L12 NbRu3, Hf(Nb), 1 of 8 replaced by HISS → near-Fermi-level density of states (DOS, window half-width ≈ 0.4 eV) 0.806 states/eV per atom
Ag5Au3O8 (space group P-1) by r2SCAN meta-GGA → near-Fermi-level density of states (DOS, window half-width ≈ 0.4 eV) 0.282 states/eV per atom, formation energy referenced to the C2/c phases of AuO and AgO -12.07 meV/atom
hexagonal vanadium disilicide by RPA@r²SCAN → E_form -0.40 eV/atom; vs observed: formation enthalpy -30 kcal/mol (298 K)
Zr8Bi (space group I4/mmm), neutral Vac(Zr) (next to 1 Bi and 11 Zr), cell size N_atoms = 27 by DFT-LDA → near-Fermi-level density of states (DOS, window half-width ≈ 0.4 eV) 1.238 states/eV per atom
La2RuSi (space group R3m) by r²SCAN+SOC (remark: doubtful: it includes the strain energy of another functional's geometry) → E_form -0.57 eV/atom
V3Pd2 (space group I4/mmm), neutral Va(V) (8-fold site), V-rich case, periodic cell with 25 atoms by TM (remark: doubtful: it includes the strain energy of another functional's geometry) → ΔEf 2.92 eV
(001) Li2Cu2TiS4 surface (space group I-42m), slab thickness = 16.8 Å by HISS → E_vac − E_VBM 4.81 eV
SrPd2Ga (space group P63/mmc), neutral Vac(Sr), 32-atom supercell, referenced to the pure elements by SOGGA (remark: doubtful: it includes the strain energy of another functional's geometry) → ΔEf 3.51 eV
CdIn4Sb4S (space group R3m), (11-20) surface, 6.8 Å film by SG4 → electron affinity 4.19 eV
CaIrNiP2 (space group I-4m2), (100) surface, 7.9 Å film by r2SCAN meta-GGA → surface energy per unit area 1.03 J m⁻²
(100) Ca2Cu3O5 surface (space group Cmmm), slab thickness = 7.7 Å by v2-sregTM → workfunction 4.60 eV
(001) baryte-type cesium permanganate surface, slab thickness = 7.9 Å by HSE06 hybrid DFT → average nearest-neighbour interatomic distance 1.842 Å, z_max − z_min of the slab's atomic positions 7.027 Å, smallest interatomic separation 1.570 Å
TlCdCrCl6 (space group P312), (11-20) surface, 13.0 Å film by r2SCAN meta-GGA → electron affinity 5.47 eV
Ga4Al4N7P (space group Cm), neutral N vacancy (site 7 of 7), 32-atom cell, from the pure elements by SevenNet-0 (machine-learned potential) → ΔEf 5.28 eV
Sc5Ir4Ga (space group P4/mmm), neutral Sc(Ir) (site 1 of 2), cell size N_atoms = 40 by SOGGA11 (remark: doubtful) → total spin moment per cell 0.232 Bohr magnetons, largest local spin magnetic moment μ_spin 0.099 Bohr magnetons
(0001) Ti3In2 surface (space group R-3m), slab thickness = 9.8 Å by PET-OMat-S (machine-learned potential) → surface energy per unit area 1.65 J m⁻²